DFT results

## (112̄0)-oriented Al₆Cu₃Mn surface (P3m1), 8.2 Å film
r²SCAN results
work function: 4.5 eV

## Ba₉In₄ (P1̄), neutral Ba vacancy (3-fold site), 26-atom cell, In-rich
AM05 results
remark: doubtful: it includes the strain energy of another functional's geometry
formation enthalpy: 1.1 eV

## (001)-oriented Al₄MoTi surface (Imma), 12.1 Å film
DFT-LDA results
calculated E_gap: 0.0 eV

## (101)-oriented CoPTa₄ surface (P4/mcc), 5.7 Å film
r²SCAN+rVV10 results
density of states within about 0.2 eV of the Fermi energy: 0.794 states/eV per atom

## (100)-oriented AuSn surface (Pnma), 4.3 Å film
TM results
work function: 4.3 eV

## (101)-oriented PtRu₂Ti₃ surface (P4/mmm), 5.9 Å film
r²SCAN+rVV10+SOC results
density of states within about 0.2 eV of the Fermi energy: 0.736 states/eV per atom

## Ag2V3S6Se (P-62m), (10-10) surface, 9.4 Å film
GGA-PBEsol results
magnetic moment: 0.1 Bohr magnetons per atom

## Pd2In (Pnma), (010) surface, 10.4 Å film
GGA-PBEsol results
work function: 4.6 eV